Computed values

Crystal, Space group, Theory, Volume [Å^3/atom]
B5As2P3, R3m, DFT (LDA), 12.1
Ga1 Ta3, Pm-3n, DFT-r2SCAN, 17.2